First-principles data

Q: What does r2SCAN shifted to the HSE06 gap give for OSn in P2_12_12_1?
A: The RI at 589 nm (along a) is 2.78, the n (E ∥ b, λ = 589 nm) is 2.96 and the RI at 589 nm (along c) is 2.92.
As measured, OSn (P4/nmm) has a refractive index of 2.78 (at 589 nm).

Q: What does r2SCAN+rVV10 shifted to the HSE06 gap give for Y(NO3)3 in P21/c?
A: The n (E ∥ b, λ = 589 nm) is 1.67, the refractive index at 589 nm in a direction 36° from the a axis is 1.69 and the principal refractive index at 589 nm (axis inclined 39° to c) is 1.80.

Q: What does r2SCAN+rVV10 shifted to the HSE06 gap give for C13H16AgBrN2 in P-1?
A: The index of refraction at 22° to the b-axis for a wavelength of 589 nm is 1.69, the refractive index at 589 nm in a direction 45° from the a axis is 1.82 and the principal refractive index at 589 nm (axis inclined 40° to c) is 1.87.

Task: estimate the r2SCAN+rVV10 shifted to the HSE06 gap result for Au2HgS2 in C2/m.
Answer: principal refractive index at 589 nm (axis inclined 34° to c) 2.76, n (E ∥ b, λ = 589 nm) 2.87 and refractive index at 589 nm in a direction 32° from the a axis 3.19

Q: What does r2SCAN shifted to the HSE06 gap give for ordered GaAl2O5 in Pnnm?
A: The RI at 589 nm (along a) is 1.62, the n (E ∥ b, λ = 589 nm) is 1.72 and the RI at 589 nm (along c) is 1.61.

Task: estimate the r2SCAN shifted to the HSE06 gap result for BiO6Pb2Ta in R-3.
Answer: n(E ⊥ c) at 589 nm 2.61 and RI at 589 nm (along c) 2.63

Q: What does r2SCAN shifted to the HSE06 gap give for Ba2V2O7 in C2/m?
A: The refractive index at 589 nm in a direction 23° from the a axis is 1.85, the n (E ∥ b, λ = 589 nm) is 1.94 and the principal refractive index at 589 nm (axis inclined 33° to c) is 1.94.

Q: What does r2SCAN shifted to the HSE06 gap give for Ga9O2S13Tl3 in P-6?
A: The n(E ⊥ c) at 589 nm is 2.46 and the RI at 589 nm (along c) is 2.48.

Task: estimate the r2SCAN+rVV10 shifted to the HSE06 gap result for Ruddlesden–Popper Br7Cs3Pb2.
Answer: n(E ⊥ c) at 589 nm 2.14 and RI at 589 nm (along c) 2.03

Task: estimate the r2SCAN shifted to the HSE06 gap result for CaNO2Ta in Pmc2_1.
Answer: RI at 589 nm (along a) 2.27, n (E ∥ b, λ = 589 nm) 2.53 and RI at 589 nm (along c) 2.80

Task: estimate the r2SCAN+rVV10 shifted to the HSE06 gap result for Rb2TlRuCl6 in I4/m.
Answer: n(E ⊥ c) at 589 nm 2.05 and RI at 589 nm (along c) 2.03

Q: What does r2SCAN+rVV10 shifted to the HSE06 gap give for NaMgInBr6 in P-31c?
A: The n(E ⊥ c) at 589 nm is 1.94 and the RI at 589 nm (along c) is 1.91.

Q: What does r2SCAN+rVV10 shifted to the HSE06 gap give for As2Cs2InLi in Ibam?
A: The RI at 589 nm (along a) is 3.24, the n (E ∥ b, λ = 589 nm) is 2.99 and the RI at 589 nm (along c) is 3.43.

Q: What does r2SCAN shifted to the HSE06 gap give for Ag2F6Li2Mg in C2/m?
A: The n (E ∥ b, λ = 589 nm) is 1.57, the principal refractive index at 589 nm (axis inclined 38° to c) is 1.57 and the refractive index at 589 nm in a direction 19° from the a axis is 1.58.

Task: estimate the r2SCAN shifted to the HSE06 gap result for MgS in R3m.
Answer: n(E ⊥ c) at 589 nm 2.02 and RI at 589 nm (along c) 2.03
In the lab, MgS (Fm-3m) shows a refractive index of 2.271 (at 589 nm, 298 K) and a refractive index of 2.268 (at 589 nm, 298 K).

Q: What does r2SCAN shifted to the HSE06 gap give for Bi2O7Sn2 in Cc?
A: The RI at 589 nm (along a) is 2.24, the n (E ∥ b, λ = 589 nm) is 2.26 and the refractive index at 589 nm normal to the ab plane is 2.27.

Q: What does r2SCAN shifted to the HSE06 gap give for CsEuO8W2 in C2/c?
A: The principal refractive index at 589 nm (axis inclined 26° to c) is 2.06, the refractive index at 589 nm in a direction 14° from the a axis is 2.11 and the n (E ∥ b, λ = 589 nm) is 2.13.

Task: estimate the r2SCAN+rVV10 shifted to the HSE06 gap result for ordered CsSnI0.5Cl2.5 in Amm2.
Answer: RI at 589 nm (along a) 2.41, n (E ∥ b, λ = 589 nm) 2.83 and RI at 589 nm (along c) 2.21

Task: estimate the r2SCAN+U shifted to the HSE06 gap result for CrFeNiO4 in P2_1.
Answer: refractive index (589 nm, nearly ⊥ ab plane) 2.25, n (E ∥ b, λ = 589 nm) 2.27 and refractive index at 589 nm in a direction 6° from the a axis 2.27

Task: estimate the r2SCAN shifted to the HSE06 gap result for CaLi2NpSe4 in P2/m.
Answer: refractive index at 589 nm in a direction 50° from the a axis 2.61, n (E ∥ b, λ = 589 nm) 2.80 and principal refractive index at 589 nm (axis inclined 31° to c) 2.83

Q: What does r2SCAN+rVV10 shifted to the HSE06 gap give for Cs3KCu2P2 in Pm?
A: The refractive index at 589 nm in a direction 27° from the a axis is 2.59, the principal refractive index at 589 nm (axis inclined 47° to c) is 2.94 and the n (E ∥ b, λ = 589 nm) is 3.37.

Task: estimate the r2SCAN+rVV10 shifted to the HSE06 gap result for BF4Hg in C2/m.
Answer: n (E ∥ b, λ = 589 nm) 1.59, refractive index at 589 nm in a direction 4° from the a axis 1.59 and refractive index (589 nm, nearly ⊥ ab plane) 1.86

Task: estimate the r2SCAN shifted to the HSE06 gap result for Ca2Ag2IrO6 in C2/m.
Answer: n (E ∥ b, λ = 589 nm) 2.30, refractive index at 589 nm in a direction 25° from the a axis 2.33 and principal refractive index at 589 nm (axis inclined 31° to c) 2.67

Task: estimate the r2SCAN+rVV10 shifted to the HSE06 gap result for C12H6Cl4 in C2/c.
Answer: n (E ∥ b, λ = 589 nm) 1.68, refractive index at 589 nm in a direction 35° from the a axis 1.93 and principal refractive index at 589 nm (axis inclined 29° to c) 2.10

Q: What does r2SCAN+rVV10 shifted to the HSE06 gap give for C14H32Br6P2Se in P-1?
A: The refractive index at 589 nm in a direction 34° from the a axis is 1.77, the principal refractive index at 589 nm (axis inclined 40° to c) is 1.99 and the index of refraction at 13° to the b-axis for a wavelength of 589 nm is 2.01.

Q: What does r2SCAN+U shifted to the HSE06 gap give for CsMn(CO3)2 in P-1?
A: The principal refractive index at 589 nm (axis inclined 43° to c) is 1.59, the principal refractive index at 589 nm (axis inclined 48° to c) is 1.86 and the refractive index at 589 nm in a direction 21° from the a axis is 1.99.

Task: estimate the r2SCAN shifted to the HSE06 gap result for HfNPZn in R-3m.
Answer: n(E ⊥ c) at 589 nm 3.81 and RI at 589 nm (along c) 3.98

Task: estimate the r2SCAN shifted to the HSE06 gap result for CuLiNa3O6Te in C2.
Answer: RI at 589 nm (along c) 1.70, n(589 nm) for E ⊥ bc 1.76 and n (E ∥ b, λ = 589 nm) 1.82

Q: What does r2SCAN+rVV10 shifted to the HSE06 gap give for FrAcSe2 in R-3m?
A: The n(E ⊥ c) at 589 nm is 2.31 and the RI at 589 nm (along c) is 2.24.

Q: What does r2SCAN+rVV10 shifted to the HSE06 gap give for Br8CaRb3Tl3 in R-3m?
A: The n(E ⊥ c) at 589 nm is 1.85 and the RI at 589 nm (along c) is 1.82.

Q: What does r2SCAN+rVV10 shifted to the HSE06 gap give for PS2ScSe2 in P-1?
A: The principal refractive index at 589 nm (axis inclined 26° to c) is 2.54, the index of refraction at 19° to the b-axis for a wavelength of 589 nm is 2.69 and the index of refraction at 589 nm approximately perpendicular to the bc-plane is 2.91.

Q: What does r2SCAN shifted to the HSE06 gap give for Ag8Se6Te in Pmn2_1?
A: The RI at 589 nm (along a) is 3.96, the n (E ∥ b, λ = 589 nm) is 3.73 and the RI at 589 nm (along c) is 3.78.